Simulation summary

| Crystal | Symmetry | Case | Method | min. optical phonon freq. at Γ (imag. as negative) [cm-1] |
|---|---|---|---|---|
| InAlAsBi | Pm, No. 6 | with the lattice vectors of InAlAsSb | DFT-PBE | 24.06 |
| SrYbMg4Sb4 | P2/m, No. 10 | - | PET-OMat-S (machine-learned potential) | 34.97 |
| SbInSe2Te | - | two-dimensional crystal, biaxial strain ε_∥ = +2% | DFT-PBEsol | 25.47 |
| alumina | R3m, No. 160 | -3% biaxial strain parallel to (0001) | PET-OMAD-S (machine-learned potential) | 204.0 |
| Ba2NbSnO6 | P4/mmm, No. 123 | - | MACE-MPA-0 (machine-learned potential) | 72.46 |
| SnGeSi2O8 | Pm | - | rigid-ion Morse (force field) | -99.75 |
| Ca3PSb | Pmm2, No. 25 | -2.25% biaxial strain parallel to (010) | DFT-PBEsol | 57.07 |
| Ru4HgPb | P-6m2 | - | MACE-MPA-0 (machine-learned potential) | -63.21 |
| SrPbPI | Pmm2, No. 25 | - | PBE+D3(BJ) | -30.62 |
| rock-salt titanium nitride | Fm-3m, No. 225 | +0.75% biaxial strain parallel to (001) | GFN1-xTB (tight binding) | 263.9 |
| Sc2In3AlN6 | Cm, No. 8 | - | MACE-MPA-0 (machine-learned potential) | 88.21 |
| Ta3VO10 | Cm, No. 8 | - | PET-MAD-S 1.6 (machine-learned potential) | -109.0 |